According to HSE06, MgCdS2 (space group I-42d) has a magnetic moment per atom of 0.00 μB per atom.
At the r2SCAN level, Pd3Cu (space group I4/mmm) shows an E_f of -0.06 eV atom⁻¹.
According to B3LYP, Sr15Sn(CN2)16 (space group R3m) has a mean atomic volume of 17.6 Å³ per atom.
According to r2SCAN, W2AlB2 (space group P4_2/nmc) has a volumetric mass density of 12.50 g/cm3, an energy of cohesion of 6.72 eV atom⁻¹ and a N(EF) of 0.21 per eV per atom.